DFT results

Task: estimate the r2SCAN+rVV10 result for Mg2FeIr5B2 (P4/mbm, #127).
Answer: formation energy -0.5 eV per atom